PBE gives a sheet of CdMnCl4 (uniaxial strain εyy = +1%, y in-plane and ⊥ shortest lattice vector) a conduction band minimum below the vacuum level of 4.2 eV.

vdW-DF-C09 predicts that PbBeS2 (P-6m2) (remark: doubtful: it includes the strain energy of another functional's geometry) has a formation energy per atom of -0.6 eV per atom.